{"compound": "Ag2HgGeSOTe2", "space_group": "P1, no. 1", "method": "LDA", "remark": "doubtful: it includes the strain energy of another functional's geometry", "energy relative to the composition-weighted average of Ag2HgGeS2Te2 and Ag2HgGeO2Te2 in their C2 forms [meV/atom]": 35.73}